Computed values

At the r²SCAN+rVV10 level, (SCl3)(AsF6) in P212121 shows a formation energy of -1.63 eV per atom.
According to r2SCAN meta-GGA, orthorhombic BaPtZn₂ intermetallic in No. 63 (remark: metallic, and in good metals electrons carry most of the heat) has a bulk over shear modulus of 2.44, a longitudinal sound speed of 3.19 km/s, a transverse sound speed of 1.64 km/s, a mean sound speed of 1.84 km/s, a Debye temperature of 192 K and a minimum lattice thermal conductivity of 0.44 W/(m K).